Calculated properties

WSi2 (space group #139), freestanding 0.91 nm thick membrane with (110) surface orientation, made, 4-monolayer film, J ∥ [1-10], 300 K; PBEsol + non-self-consistent spin-orbit coupling on rescaled r2SCAN geometries (remark: not checked against measurements); width-normalized ballistic conductance at ΔE_F = -0.2 eV: 6.19 G₀/nm; width-normalized ballistic conductance at ΔE_F = -0.1 eV: 6.58 G₀/nm; width-normalized ballistic conductance at ΔE_F = +0.1 eV: 5.53 G₀/nm; width-normalized ballistic conductance at ΔE_F = +0.2 eV: 5.36 G₀/nm